Relaxed structures from a DFT study of Sb on Se's site in MgZn7Se8 (F-43m)

They can include metastable forms and reference structures, such as a clean host or a free molecule. Learned potentials proposed many of the starting structures, and made any amorphous part.

A periodic cell (Mg4SbSe31Zn28, net moment 1 μB), relaxed in DD-RSH-CAM:
64
Lattice="0 11.4043 0 -11.4043 0 0 0 0 11.4043" pbc="T T T"
Zn -2.842 2.819 0.026
Zn -11.386 5.673 0.034
Mg -5.681 5.687 0.006
Zn -8.574 8.547 0.018
Zn -2.834 8.54 0.018
Se -4.286 1.421 1.424
Se -9.949 1.45 1.45
Se -7.15 4.244 1.444
Se -1.433 4.266 1.44
Se -9.981 7.124 1.424
Se -7.122 9.972 1.41
Se -1.441 9.974 1.438
Se -4.248 7.15 1.452
Zn -2.84 0.024 2.83
Zn -8.583 5.677 2.823
Zn -11.394 8.565 2.827
Zn -5.696 8.554 2.85
Zn -8.543 11.399 2.839
Zn -5.705 2.849 2.854
Zn -0.002 2.844 2.855
Zn -2.858 5.7 2.866
Se -7.152 1.443 4.249
Se -7.195 7.144 4.21
Se -1.417 7.16 4.211
Se -4.241 9.991 4.2
Se -1.437 1.444 4.28
Se -9.964 4.247 4.254
Se -4.303 4.291 4.291
Se -9.983 9.994 4.261
Zn -2.783 8.633 5.632
Zn -11.395 0.023 5.687
Mg -5.677 0.003 5.684
Zn -8.579 2.822 5.69
Zn -2.859 2.871 5.714
Zn -5.875 5.687 5.661
Mg -0.014 5.707 5.701
Zn -8.584 8.544 5.681
Se -9.982 1.421 7.128
Se -7.18 4.225 7.133
Sb -4.225 7.089 7.085
Se -7.165 9.961 7.116
Se -1.379 10.014 7.118
Se -4.248 1.449 7.151
Se -1.444 4.251 7.172
Se -9.959 7.15 7.151
Zn -8.559 0.006 8.546
Zn -5.694 2.852 8.549
Zn -8.586 5.672 8.541
Zn -2.837 11.401 8.531
Zn -0.003 2.836 8.558
Zn -0.004 8.553 8.551
Zn -2.795 5.673 8.695
Zn -5.874 8.64 8.689
Se -9.938 9.948 9.944
Se -7.117 1.413 9.965
Se -1.451 1.437 9.956
Se -4.247 4.199 9.999
Se -9.984 4.253 9.989
Se -7.198 7.103 9.987
Se -1.362 7.135 10.04
Se -4.258 9.963 9.968
Mg -11.384 0 11.391
Zn -8.54 2.834 11.4
Zn -5.7 11.399 11.4

A periodic cell (Mg4SbSe31Zn28, charge +3, net moment 2 μB), relaxed in DD-RSH-CAM with forces of up to 0.24 eV/Å left:
64
Lattice="0 11.4043 0 -11.4043 0 0 0 0 11.4043" pbc="T T T"
Zn -5.711 0.008 0.007
Zn -8.546 2.841 0.023
Mg -5.737 5.778 0.008
Zn -11.311 5.712 0.059
Zn -8.632 8.642 0.072
Zn -2.839 8.57 0.071
Zn -2.577 2.596 0.301
Se -4.299 1.415 1.448
Se -9.962 1.451 1.435
Se -7.098 4.247 1.412
Se -1.417 4.336 1.444
Se -4.244 7.145 1.434
Se -7.117 10.001 1.431
Se -9.954 7.147 1.468
Se -1.432 9.98 1.457
Zn -8.574 0.002 2.844
Zn -11.393 2.842 2.844
Zn -8.509 5.693 2.799
Zn -5.696 8.543 2.8
Zn -11.394 8.562 2.848
Zn -5.723 2.842 2.854
Zn -2.898 5.716 2.853
Zn -2.855 11.391 2.862
Se -7.149 1.437 4.233
Se -9.926 4.259 4.175
Se -1.443 7.112 4.237
Se -7.134 7.169 4.247
Se -4.286 9.942 4.249
Se -1.417 1.415 4.261
Se -4.246 4.243 4.275
Se -9.986 9.982 4.279
Zn -6.025 5.395 5.391
Zn -2.515 8.868 5.412
Zn -8.648 2.775 5.604
Mg -11.304 5.728 5.638
Zn -11.397 0.006 5.701
Mg -5.682 0.037 5.691
Zn -2.836 2.797 5.688
Zn -8.573 8.569 5.694
Se -1.285 4.166 7.034
Se -9.953 1.381 7.118
Se -4.246 1.471 7.15
Se -7.286 4.236 7.101
Se -9.955 7.181 7.138
Se -7.137 9.975 7.11
Se -1.419 10.011 7.186
Sb -4.693 6.537 7.709
Zn -5.81 2.796 8.418
Zn -11.315 8.611 8.541
Zn -8.504 0.034 8.553
Zn -2.907 0.015 8.554
Zn -11.302 2.797 8.552
Zn -8.657 5.709 8.555
Zn -2.123 5.452 8.797
Zn -6.019 8.848 8.876
Se -4.372 4.655 9.495
Se -1.477 1.484 9.907
Se -9.921 10.022 9.944
Se -7.088 1.461 9.986
Se -9.982 4.26 10.003
Se -7.289 7.151 10.01
Se -4.244 9.981 10.018
Se -1.285 7.237 10.066
Mg -0.006 0.024 11.378
